DFT results

Crystal	Case	Method	Remark	Result
amorphous In-Zn oxide (In:Zn = 1:1)	Zn atom (with a share of the trapped electrons; neighbours O at 2.00, 2.03 and 2.24 Å; nearest metal Zn at 2.64 Å; 1.71 Å from the defect) at an O vacancy (charge 0; the missing O was bonded to 1 In and 3 Zn; nearest metals Zn at 1.5 Å, Zn at 1.7 Å, Zn at 1.7 Å, Zn at 2.7 Å and In at 3.0 Å)	r²SCAN	such values missed their lab check; a learned potential made the glass; it may ionize in a larger cell; includes a lasting rearrangement of the glass	quadrupole coupling C_Q of ⁶⁷Zn 23.0 MHz; field-gradient asymmetry η 0.59
solid Co(C8H17N4)2 (C8H17N4 has SMILES CN(C)N=CC=N[N-]C(C)(C)C)	molecular crystal, space group P-1, 2 formula units per primitive cell	rev-vdW-DF2	this method missed its lab check on differences between like compounds; this functional's sublimation energies depend on the pseudopotentials	static sublimation energy (no vibrations) 136.1 kJ/mol; sublimation enthalpy at 298 K (estimated as the static energy minus 2RT) 131.2 kJ/mol; energy to separate the crystal into unrelaxed molecules 140.5 kJ/mol; energy change of a free molecule on relaxing from its shape in the crystal -4.4 kJ/mol